Simulation summary

RuSi [No. 62], spin-orbit: if heavy by phonons alone in r²SCAN, at 300 K => phonon-limited resistivity at 300 K 35.54 μΩ cm, mean free path of electrons at 300 K in r2SCAN, with any correction for spin-orbit coupling 4.2 nm
AlBeNi2 [No. 225], spin-orbit: if heavy by phonons alone in r²SCAN, at 300 K => phonon-limited resistivity at 300 K 6.32 μΩ cm, mean free path of electrons at 300 K in r2SCAN, with any correction for spin-orbit coupling 13.9 nm
Ag3Mn [No. 123] by phonons alone in PBEsol, with the spins held in order, at 300 K => phonon-limited resistivity at 300 K 12.41 μΩ cm, phonon-limited mean free path of electrons at 300 K 15.2 nm
WKO3 [No. 221], spin-orbit: if heavy by the Boltzmann equation for a metal (on r²SCAN's electron-phonon coupling, with PBEsol's spin-orbit correction) => phonon-limited resistivity at 300 K 7.86 μΩ cm, phonon-limited resistivity at 300 K along the best direction in r2SCAN, with any correction for spin-orbit coupling 7.86 μΩ cm, ratio of the highest to the lowest resistivity by direction in r2SCAN, with any correction for spin-orbit coupling 1.00, mean free path of electrons at 300 K in r2SCAN, with any correction for spin-orbit coupling 19.7 nm, Drude lifetime of the electrons at 300 K in r2SCAN, with any correction for spin-orbit coupling 23.5 fs, resistivity at 300 K of a square wire 8 nm wide in r2SCAN, with any correction for spin-orbit coupling 18.3 μΩ cm
Ti5Si3B [No. 193], spin-orbit: if heavy by phonons alone in r²SCAN, at 300 K => phonon-limited resistivity at 300 K 78.93 μΩ cm, mean free path of electrons at 300 K 2.2 nm
BeYSi [No. 194], spin-orbit: if heavy by phonons alone in r²SCAN, at 300 K => phonon-limited resistivity at 300 K 16.39 μΩ cm, mean free path of electrons at 300 K in r2SCAN, with any correction for spin-orbit coupling 9.4 nm
Pt2FeSc [No. 123] by phonons alone in PBEsol, with the spins held in order, at 300 K => phonon-limited resistivity at 300 K 17.71 μΩ cm, phonon-limited mean free path of electrons at 300 K 8.3 nm
CdSc3O [No. 221], spin-orbit: if heavy by phonons alone in r²SCAN, at 300 K => phonon-limited resistivity at 300 K 23.52 μΩ cm, mean free path of electrons at 300 K in r2SCAN, with any correction for spin-orbit coupling 9.8 nm
Zr2B2C [P63/mmc], spin-orbit: if heavy by phonons alone in r²SCAN, at 300 K => phonon-limited resistivity at 300 K 9.67 μΩ cm, mean free path of electrons at 300 K in r2SCAN, with any correction for spin-orbit coupling 30.6 nm
GaFe6Si [No. 166] by phonons alone in PBEsol, with the spins held in order, at 300 K => phonon-limited resistivity at 300 K 18.97 μΩ cm, phonon-limited mean free path of electrons at 300 K 9.5 nm
Li3Pd4Be16Al [P-43m], spin-orbit: if heavy by phonons alone in r²SCAN, at 300 K => phonon-limited resistivity at 300 K 13.89 μΩ cm, mean free path of electrons at 300 K in r2SCAN, with any correction for spin-orbit coupling 14.7 nm
Co2FeMn2 [No. 139] by phonons alone in PBEsol, with the spins held in order, at 300 K => phonon-limited resistivity at 300 K 24.87 μΩ cm, phonon-limited mean free path of electrons at 300 K 14.0 nm
Al2ScC2 [No. 164], spin-orbit: if heavy by phonons alone in r²SCAN, at 300 K => phonon-limited resistivity at 300 K 19.39 μΩ cm, mean free path of electrons at 300 K in r2SCAN, with any correction for spin-orbit coupling 8.1 nm
D03 CoFe3 by phonons alone in PBEsol, with the spins held in order, at 300 K => phonon-limited resistivity at 300 K 5.67 μΩ cm, phonon-limited mean free path of electrons at 300 K 23.4 nm
Pd3Co [No. 221] by phonons alone in PBEsol, with the spins held in order, at 300 K => phonon-limited resistivity at 300 K 4.04 μΩ cm, phonon-limited mean free path of electrons at 300 K 42.5 nm
C15 Cu2Mg, spin-orbit: if heavy by phonons alone in r²SCAN, at 300 K => phonon-limited resistivity at 300 K 4.67 μΩ cm, mean free path of electrons at 300 K in r2SCAN, with any correction for spin-orbit coupling 18.6 nm; vs expt.: resistivity 5.24 μΩ cm (298 K, printed as conductivity)
LaSrSe2 [No. 123], spin-orbit: if heavy by phonons alone in r²SCAN, at 300 K => phonon-limited resistivity at 300 K 21.25 μΩ cm, mean free path of electrons at 300 K in r2SCAN, with any correction for spin-orbit coupling 10.6 nm
Hf3LiB8 [No. 191], spin-orbit: if heavy by the Boltzmann equation for a metal (on r²SCAN's electron-phonon coupling, with PBEsol's spin-orbit correction) => phonon-limited resistivity at 300 K 14.82 μΩ cm, phonon-limited resistivity at 300 K along the best direction in r2SCAN, with any correction for spin-orbit coupling 11.66 μΩ cm, ratio of the highest to the lowest resistivity by direction in r2SCAN, with any correction for spin-orbit coupling 2.78, mean free path of electrons at 300 K in r2SCAN, with any correction for spin-orbit coupling 16.4 nm, Drude lifetime of the electrons at 300 K in r2SCAN, with any correction for spin-orbit coupling 22.5 fs, resistivity at 300 K of a square wire 8 nm wide in r2SCAN, with any correction for spin-orbit coupling 29.4 μΩ cm
Sc3TiB8 [P6/mmm], spin-orbit: if heavy by phonons alone in r²SCAN, at 300 K => phonon-limited resistivity at 300 K 11.11 μΩ cm, mean free path of electrons at 300 K in r2SCAN, with any correction for spin-orbit coupling 12.6 nm
BeHf4B7 [No. 187], spin-orbit: if heavy by the Boltzmann equation for a metal (on r²SCAN's electron-phonon coupling, with PBEsol's spin-orbit correction) => phonon-limited resistivity at 300 K 6.88 μΩ cm, phonon-limited resistivity at 300 K along the best direction in r2SCAN, with any correction for spin-orbit coupling 6.64 μΩ cm, ratio of the highest to the lowest resistivity by direction in r2SCAN, with any correction for spin-orbit coupling 1.12, mean free path of electrons at 300 K in r2SCAN, with any correction for spin-orbit coupling 24.3 nm, Drude lifetime of the electrons at 300 K in r2SCAN, with any correction for spin-orbit coupling 27.5 fs, resistivity at 300 K of a square wire 8 nm wide in r2SCAN, with any correction for spin-orbit coupling 24.4 μΩ cm
Mg3GaN [Pm-3m], spin-orbit: if heavy by phonons alone in r²SCAN, at 300 K => phonon-limited resistivity at 300 K 13.40 μΩ cm, mean free path of electrons at 300 K in r2SCAN, with any correction for spin-orbit coupling 12.7 nm
BeTi3B5 [No. 189], spin-orbit: if heavy by phonons alone in r²SCAN, at 300 K => phonon-limited resistivity at 300 K 7.93 μΩ cm, mean free path of electrons at 300 K in r2SCAN, with any correction for spin-orbit coupling 19.2 nm
ZnNi5Fe4 [No. 83] by phonons alone in PBEsol, with the spins held in order, at 300 K => phonon-limited resistivity at 300 K 3.81 μΩ cm, phonon-limited mean free path of electrons at 300 K 41.4 nm
ZrScN2 [No. 123], spin-orbit: if heavy by phonons alone in r²SCAN, at 300 K => phonon-limited resistivity at 300 K 10.69 μΩ cm, mean free path of electrons at 300 K in r2SCAN, with any correction for spin-orbit coupling 10.7 nm